{"formula": "ScNi2Pt2Au", "sg": "Imm2", "xc": "HSE", "remark": "doubtful: the cell and its end members may not have kept one structure", "alloy formation enthalpy from the F-43m parent compounds ScNi4Au and ScPt4Au [meV atom⁻¹]": -77.37}